First-principles data

When Zn2Mn [P-62m, no. 189] is calculated with r²SCAN, the ωp is 3.91 eV, the root mean square (RMS) electron velocity on the Fermi surface is 4.95 ×10⁵ m/s, the resistivity–mean free path product (ρλ) is 17.8 ×10⁻¹⁶ Ω m², the ħω_p,min is 3.72 eV, the largest intraband plasma frequency is 4.27 eV and the resistivity × MFP along the best axis is 15.1 ×10⁻¹⁶ Ω m².
When In3Ag2Sr2 [C2/m, no. 12] is calculated with r²SCAN, the ωp is 4.22 eV, the root mean square (RMS) electron velocity on the Fermi surface is 6.80 ×10⁵ m/s, the resistivity–mean free path product (ρλ) is 20.7 ×10⁻¹⁶ Ω m², the ħω_p,min is 3.47 eV, the largest intraband plasma frequency is 4.71 eV and the resistivity × MFP along the best axis is 17.1 ×10⁻¹⁶ Ω m².